Computed values

- TaRhGe in Pnma, (010) surface, 3.8 Å film: r2SCAN meta-GGA surface energy 2.08 J/m2
- SrBaTe2 in #166, neutral V_Te defect, supercell size: 28 atoms, reference: pure elements: PET-OMat-S (machine-learned potential) formation energy 3.90 eV
- ThS2 (thorium disulfide) in #225, (110)-oriented surface, 11.7 Å thin film: r2SCAN meta-GGA ionization energy 4.92 eV
- KCs3Cl4 in #65, neutral Cs_K defect, supercell size: 32 atoms, reference: pure elements: r2SCAN meta-GGA formation energy -0.14 eV
- Y3PdZn2 in P4/mmm: r2SCAN meta-GGA density of states within about 0.4 eV of the Fermi level 0.636 states/eV per atom
- Bi2ScAlO6 in R3: DFT (PBEsol) formation energy -2.33 eV/atom
- B4CO4 in #82: MVS hole mass (harmonic mean over directions) 1.836 m_e
- LaK3F6 in #12, (010)-oriented surface, 6.7 Å thin film: HISS+SOC calculated band gap 8.08 eV
- GaSrBa2O in #123: HSE06 hybrid DFT calculated band gap 0.00 eV
- Rh2IrCoTi2 in #13: r2SCAN meta-GGA volume 13.7 Å³/atom
- AgAuMg2 in #225, Cd_Mg defect, 1 in every 16 substituted: SevenNet-l3i5 (machine-learned potential) substitution energy 0.53 eV
- Sc2Pd5Al in Pbam, neutral Pd vacancy (next to 2 Al, 6 Pd and 4 Sc), 32-atom cell: OFR2 density of states within about 0.4 eV of the Fermi level 0.476 states/eV per atom
- beta-As2Te3 in R-3m, Pd substituting for Te (3-fold site), 1 in 21: r2SCAN meta-GGA (remark: doubtful: it includes the strain energy of another functional's geometry) substitution energy 0.16 eV
- AlMnF5 in #63, Ge_Al defect, 1 in every 6 substituted: HSE06 hybrid DFT (remark: doubtful: the run may have ended in a false, metastable or unconverged electronic or spin state) calculated widest gap near the Fermi level 2.093 eV, calculated gap between filled and empty levels 1.691 eV, net spin moment of the cell 29 μB
- Cu3Ta2 in #139, Zn_Cu defect (next to 8 Cu and 4 Ta), 1 in every 15 substituted: DFT (PBEsol) density of states within about 0.4 eV of the Fermi level 0.753 states/eV per atom
- Co4TaYB4 in #123: HSE12s density of states within about 0.4 eV of the Fermi level 0.322 states/eV per atom
- PdCo3Fe2 in #156, Ni_Co defect (site 3 of 3), x_Ni = 16.7%: DFT (PBEsol) lattice constant a 2.540 Å, lattice constant c 12.34 Å, mean distance from the doped site to its 12 nearest neighbours 2.544 Å, change in volume per atom -0.136 %
- Cu8Au in #139, (101)-oriented surface, 9.9 Å thin film: MS-B86bl work function 4.32 eV
- rhombohedral polonium, (10-10)-oriented surface, 8.2 Å thin film: r2SCAN meta-GGA electron affinity 4.27 eV
- ZrRh8Sb2 in Immm, (001) surface, 12.1 Å film: r2SCAN meta-GGA work function 4.81 eV
- TaMo in C2/m, (100) surface, 15.9 Å film: r2SCAN+SOC work function 3.92 eV
- lithium niobate-type zinc metagermanate, Cu_Zn defect, 1 in every 8 substituted: DFT-LDA (remark: doubtful: it includes the strain energy of another functional's geometry) substitution energy 2.41 eV
- Ag2H2F5 in Immm: r2SCAN meta-GGA calculated band gap 0.00 eV
- TaTi in #129, (001)-oriented surface, 19.3 Å thin film: r2SCAN+rVV10 (remark: doubtful: it includes the strain energy of another functional's geometry) surface energy 1.81 J/m2